Calculated properties

N$_2$O adsorption on fluorinated monoclinic HfO$_2$(001), bridging F coverage 7.6 nm⁻² (coverage 0.95 per nm², intact) was studied in r2SCAN+rVV10 (remark: one of several forms of this termination; the surface is metastable, as it has a lower form), where its shortest bond from adsorbate O to surface Hf equals 2.46 Å, its largest change in N-O bond length on adsorption equals 0.016 Å and its largest change in N-N bond length on adsorption equals -0.009 Å.